Within r2SCAN with HSE06 band edges, a-ZrO2 with a LaW overlayer (remark: a learned potential made the glass; doubtful) is found to have a p-type Schottky barrier height of 4.39 eV.